Calculated properties

orthorhombic Zr<sub>2</sub>Mo<sub>2</sub>CN<sub>3</sub> in Cmmm by MS-B86bl => electronic DOS in a window of about ±0.2 eV centered on the Fermi energy 0.495 states/eV per atom
monoclinic SrZn<sub>2</sub>Ge<sub>2</sub> in C2/m by SCAN => electronic DOS in a window of about ±0.2 eV centered on the Fermi energy 0.146 states/eV per atom
orthorhombic Ag<sub>2</sub>CuAl in Pmmm by LAK (remark: doubtful: it relaxed to a cell whose proportions differ from the given one's by over 8%) => electronic DOS in a window of about ±0.2 eV centered on the Fermi energy 0.260 states/eV per atom, ⟨v<sub>F</sub>⟩ 11.31 10⁵ m/s
rhombohedral TaV<sub>2</sub>C<sub>2</sub> in R-3m by optB88-vdW => electronic DOS in a window of about ±0.2 eV centered on the Fermi energy 0.534 states/eV per atom
NbZr2C in Cmcm, +3% biaxial strain in the (010) plane by HSE06 => electronic DOS in a window of about ±0.2 eV centered on the Fermi energy 0.728 states/eV per atom, strain energy 25.39 meV atom⁻¹, half-trace of the in-plane stress tensor (compression negative) 7.639 GPa
orthorhombic TaNb<sub>2</sub>Mn in Immm, lattice parameters set to HfNb<sub>2</sub>Mn values by r²SCAN => electronic DOS in a window of about ±0.2 eV centered on the Fermi energy 0.588 states/eV per atom, ⟨v<sub>F</sub>⟩ 5.094 10⁵ m/s
TiHfC2 in R-3m by PBEsol => electronic DOS in a window of about ±0.2 eV centered on the Fermi energy 0.150 states/eV per atom, ⟨v<sub>F</sub>⟩ 5.700 10⁵ m/s, direction-averaged Drude plasma frequency 3.560 eV, Drude ħω_p (ab-plane component) 3.486 eV, intraband plasma frequency ω<sub>p</sub> (E ∥ c) 3.704 eV, orientation-averaged ρλ product 25.21 10⁻¹⁶ Ω m²
hexagonal V<sub>4</sub>GePN<sub>2</sub> in P-6m2 by HSE06 => electronic DOS in a window of about ±0.2 eV centered on the Fermi energy 0.484 states/eV per atom
tetragonal SrMgIn<sub>2</sub>Al in I-4m2 by HSE12 => electronic DOS in a window of about ±0.2 eV centered on the Fermi energy 0.206 states/eV per atom
trigonal Ta<sub>2</sub>ZrWC<sub>2</sub> in P3m1, lattice parameters set to Ta<sub>2</sub>NbWC<sub>2</sub> values by LDA => electronic DOS in a window of about ±0.2 eV centered on the Fermi energy 0.325 states/eV per atom
tetragonal TaRh<sub>2</sub>Al<sub>3</sub> in P4mm by PBEsol (remark: doubtful: the average over energy may be far from the value at the Fermi level itself, and can even change the other way) => electronic DOS in a window of about ±0.2 eV centered on the Fermi energy 0.510 states/eV per atom
rhombohedral CaCuF<sub>6</sub> in R-3 by PBEsol+SOC (remark: doubtful: the average over energy may be far from the value at the Fermi level itself, and can even change the other way) => electronic DOS in a window of about ±0.2 eV centered on the Fermi energy 0.651 states/eV per atom
orthorhombic Ti<sub>4</sub>NiPd in Cmmm, lattice parameters set to Ti<sub>4</sub>PdAu values by LAK => electronic DOS in a window of about ±0.2 eV centered on the Fermi energy 0.801 states/eV per atom
Cs2AuCdI in P4/nmm, at 8 GPa by r²SCAN => electronic DOS in a window of about ±0.2 eV centered on the Fermi energy 0.125 states/eV per atom
ZrGa2 in P6/mmm by r²SCAN => electronic DOS in a window of about ±0.2 eV centered on the Fermi energy 0.166 states/eV per atom, ⟨v<sub>F</sub>⟩ 4.901 10⁵ m/s
hexagonal Mo<sub>2</sub>Co<sub>3</sub>Ag in P-6m2 by HSE12 => electronic DOS in a window of about ±0.2 eV centered on the Fermi energy 0.422 states/eV per atom, spin polarization ratio near the Fermi energy -5.90 %, largest on-site spin moment 2.395 μB
hexagonal Ta<sub>2</sub>GeB in P6<sub>3</sub>/mmc by HSE06 => electronic DOS in a window of about ±0.2 eV centered on the Fermi energy 0.380 states/eV per atom
Ti2MoVN4 in P3m1, on the lattice of Cr2MoVN4 by LDA => electronic DOS in a window of about ±0.2 eV centered on the Fermi energy 0.624 states/eV per atom
hexagonal ordered ZrSb<sub>0.5</sub>P<sub>0.5</sub> in P6<sub>3</sub>/mmc by rSCAN => electronic DOS in a window of about ±0.2 eV centered on the Fermi energy 0.245 states/eV per atom
Ta2MoN3 in R32, +2% uniaxial strain along [0001], other dimensions held by AM05 => electronic DOS in a window of about ±0.2 eV centered on the Fermi energy 0.404 states/eV per atom
ZrPd2Au in I4/mmm, at 10 GPa by r²SCAN => electronic DOS in a window of about ±0.2 eV centered on the Fermi energy 0.305 states/eV per atom, ⟨v<sub>F</sub>⟩ 6.257 10⁵ m/s
hexagonal titanium monoarsenide in P6<sub>3</sub>/mmc, uniaxial strain ε = +3% along [11-20] by LAK => electronic DOS in a window of about ±0.2 eV centered on the Fermi energy 0.489 states/eV per atom, strain energy 8.065 meV atom⁻¹, uniaxial stress (+ tensile, − compressive) 4.612 GPa
monoclinic ordered Ta<sub>0.75</sub>Nb<sub>0.25</sub>Al in Pm by r²SCAN+rVV10 => electronic DOS in a window of about ±0.2 eV centered on the Fermi energy 0.466 states/eV per atom
tetragonal Ag<sub>2</sub>ZnGa in I-4m2 by r²SCAN+D3(BJ) => electronic DOS in a window of about ±0.2 eV centered on the Fermi energy 0.292 states/eV per atom, ⟨v<sub>F</sub>⟩ 9.464 10⁵ m/s
orthorhombic TaNbTiN<sub>3</sub> in Amm2 by vdW-DF-cx => electronic DOS in a window of about ±0.2 eV centered on the Fermi energy 0.488 states/eV per atom
hexagonal Ti<sub>2</sub>ZrC in P6<sub>3</sub>/mmc by r²SCAN => electronic DOS in a window of about ±0.2 eV centered on the Fermi energy 0.624 states/eV per atom
tetragonal IrSn<sub>2</sub> in I4/mcm by PBEsol => electronic DOS in a window of about ±0.2 eV centered on the Fermi energy 0.367 states/eV per atom, direction-averaged Drude plasma frequency 5.200 eV, Drude ħω_p (ab-plane component) 5.646 eV, intraband plasma frequency ω<sub>p</sub> (E ∥ c) 4.168 eV, orientation-averaged ρλ product 14.67 10⁻¹⁶ Ω m², in-plane ρ<sub>0</sub> × λ (⊥ c) 12.85 10⁻¹⁶ Ω m²
orthorhombic La<sub>2</sub>PdSi<sub>3</sub> in Pmm2 by optB88-vdW => electronic DOS in a window of about ±0.2 eV centered on the Fermi energy 0.422 states/eV per atom
rhombohedral LaPtCu<sub>2</sub> in R3m by BLYP => electronic DOS in a window of about ±0.2 eV centered on the Fermi energy 0.414 states/eV per atom, ⟨v<sub>F</sub>⟩ 4.799 10⁵ m/s
tetragonal CdNbPt<sub>2</sub> in P4/mmm by M06-SX => electronic DOS in a window of about ±0.2 eV centered on the Fermi energy 0.238 states/eV per atom, ⟨v<sub>F</sub>⟩ 10.39 10⁵ m/s
cubic HfNb in Fd-3m by LDA (VWN) => electronic DOS in a window of about ±0.2 eV centered on the Fermi energy 1.690 states/eV per atom, ⟨v<sub>F</sub>⟩ 4.162 10⁵ m/s
orthorhombic ruthenium monosilicide in Pnma by optB88-vdW => electronic DOS in a window of about ±0.2 eV centered on the Fermi energy 0.718 states/eV per atom